DFT results

Q: What does mBEEF give for Au2FeGeSe4 in Pmn21 (remark: not the ground state; doubtful: it includes the strain energy of another functional's geometry)?
A: The formation energy is -0.10 eV/atom.

Q: What does LAK give for Cr$_3$Sn in Pm-3n?
A: The theoretical band gap is 0.00 eV.